First-principles data

According to AM05, AuCsI2Cl in #139 (remark: doubtful: it includes the strain energy of another functional's geometry) has a ΔH_mix relative to CsAuCl3 (I4/mmm) and CsAuI3 (I4/mmm) of -3.306 meV per atom.